Computed values

DFT-PBEsol gives O4 Si1 Ti1 in F-43m, no. 216 (remark: doubtful) a hole effective mass m_h* harmonically averaged over directions of 1.658 m_0. rVV10 predicts that C6 N6 O3 in P2_1, no. 4 ((001) plane strained biaxially by +2.25%) (remark: doubtful: the cell isn't fully relaxed) has a hole effective mass m_h* harmonically averaged over directions of 3.740 m_0, a strain energy E_s of 0.512 meV/atom and a direction-averaged in-plane stress σ_ip (positive for tension) of 0.263 GPa. DFT-PBEsol gives Ba1 Hf1 S4 Sr1 in P2_1/m, no. 11 a hole effective mass m_h* harmonically averaged over directions of 1.251 m_0. DFT-PBEsol gives Ba1 Mn1 O8 Sb2 in C2/m, no. 12 (remark: doubtful) a hole effective mass m_h* harmonically averaged over directions of 2.297 m_0. DFT-r2SCAN predicts that Al1 Na1 O2 in P6_3/mmc, no. 194 (remark: doubtful) has a hole effective mass m_h* harmonically averaged over directions of 1.102 m_0. mBJ predicts that Al3 N2 P1 in Cmc2_1, no. 36 (remark: doubtful) has a hole effective mass m_h* harmonically averaged over directions of 2.041 m_0. DFT-r2SCAN gives Ba1 F4 Mg1 in Cmcm, no. 63 ([010] axis strained uniaxially by +3%) (remark: doubtful: two programs disagree under PBEsol) a hole effective mass m_h* harmonically averaged over directions of 7.354 m_0. SCAN+rVV10 gives B2 F2 O3 Pb1 in P31m, no. 157 a hole effective mass m_h* harmonically averaged over directions of 1.681 m_0. DFT (LDA) gives Ag1 Ga1 S3 Zn1 in Cm, no. 8 (remark: doubtful) a hole effective mass m_h* harmonically averaged over directions of 1.099 m_0. DFT-r2SCAN predicts that Al8 As3 P5 in Amm2, no. 38 has a hole effective mass m_h* harmonically averaged over directions of 0.331 m_0, a modulus of rigidity (Hill average) of 49.07 GPa, an isotropic Young's modulus in the Voigt–Reuss–Hill (VRH) scheme of 123.4 GPa, a Poisson's ratio ν_H in the Hill approximation of 0.258 and an empirically estimated Vickers hardness of 7.410 GPa. r²SCAN+D3(BJ) predicts that Ga3 S1 Se2 in P3m1, no. 156 has a hole effective mass m_h* harmonically averaged over directions of 0.370 m_0. r²SCAN+D3(BJ) predicts that F5 Li1 in I4_1/amd, no. 141 (remark: doubtful) has a hole effective mass m_h* harmonically averaged over directions of 0.746 m_0. r²SCAN+D3(BJ) gives CS2 in Pnma a hole effective mass m_h* harmonically averaged over directions of 1.583 m_0. MS-PBEl predicts that Hf1 O10 V2 W1 in P4, no. 75 (pressure: 10 GPa) (remark: doubtful) has a hole effective mass m_h* harmonically averaged over directions of 0.554 m_0. mTASK predicts that Au1 O6 Sc1 Sr2 in Fm-3m, no. 225 (pressure: 3 GPa) (remark: doubtful) has a hole effective mass m_h* harmonically averaged over directions of 2.200 m_0. DFT-PBEsol predicts that Ag4 Ge2 S4 Se1 Te1 in Cm, no. 8 ((001) plane strained biaxially by -2%) (remark: doubtful: the gap is so narrow that the bands may be inverted) has a hole effective mass m_h* harmonically averaged over directions of 0.680 m_0. DFT-PBEsol gives Cd3 Ge1 S3 Te1 in Amm2, no. 38 a hole effective mass m_h* harmonically averaged over directions of 0.595 m_0. DFT (LDA) predicts that R-Nb2O5 has a hole effective mass m_h* harmonically averaged over directions of 1.960 m_0. rVV10 gives C6H2Br4 in P2_1/c, no. 14 (in the C6H2Cl4 lattice) a hole effective mass m_h* harmonically averaged over directions of 3.158 m_0. r²SCAN+D3(BJ) predicts that CHF3 in P6_3, no. 173 (pressure: 8 GPa) (remark: doubtful) has a hole effective mass m_h* harmonically averaged over directions of 8.365 m_0. DFT-r2SCAN predicts that Cs1 Nb1 O4 Rb2 in I-42m, no. 121 (+3% shear, axes [001] and [100]) (remark: doubtful) has a hole effective mass m_h* harmonically averaged over directions of 2.985 m_0. rev-vdW-DF2 predicts that Al6Te2Se3S in P3m1 (+2% biaxial strain in the (0001) plane) has a hole effective mass m_h* harmonically averaged over directions of 0.369 m_0, a strain energy E_s of 6.252 meV/atom and a direction-averaged in-plane stress σ_ip (positive for tension) of 1.878 GPa. r²SCAN+D3(BJ) gives C12H14N4O6Zn in P-1 (at 2 GPa) (remark: doubtful) a hole effective mass m_h* harmonically averaged over directions of 2.400 m_0. DFT-PBEsol gives Mg5 Pb2 S4 Se3 in R3m, no. 160 a hole effective mass m_h* harmonically averaged over directions of 1.705 m_0.